Crystal; Space group; Case; Functional; Remark; Result
BiMn₂O₆; P3̄1m; -; r²SCAN; -; states at Fermi level 0.096 per eV per atom
Fe₂GeO₅; Pnnm; temperature: 300; r²SCAN+U; without scattering by spins; "lattice thermal conductivity in its best direction at 300 K by the Boltzmann equation in r2SCAN+U 7.00 W/(m K); mean lattice thermal conductivity with one isotope of each element at 300 K by the Boltzmann equation in r2SCAN+U 5.89 W/(m K); lattice thermal conductivity along a at 300 K by the Boltzmann equation in r2SCAN+U 4.17 W/(m K); lattice thermal conductivity along b at 300 K by the Boltzmann equation in r2SCAN+U 7.00 W/(m K); lattice thermal conductivity along c at 300 K by the Boltzmann equation in r2SCAN+U 6.33 W/(m K)"
Zn₂GaO₂N; Cmc2₁; -; HSE; -; calculated band gap 2.62 eV
CaPdAu₂; P4/mmm; spin-restricted; r²SCAN; -; bulk modulus 100 GPa
La₄Nb₃VO₁₆; P4̄; -; r²SCAN+rVV10; -; formation energy -3.42 eV per atom
SrRh2P2; I4/mmm; (103) surface; GGA-PBEsol; -; work function 3.97 eV
RuNbO₄(021) slab; Cmmm; -; r²SCAN; -; surface energy 1.18 J/m²
BaV₄O₉; P2/c; -; r²SCAN+U; -; "free path beyond which half of the heat is carried at 300 K by the Boltzmann equation in r2SCAN+U 21.9 nm; share of the heat-carrying phonons' scattering that is by four-phonon collisions at 300 K by the Boltzmann equation in r2SCAN+U 8.4 %"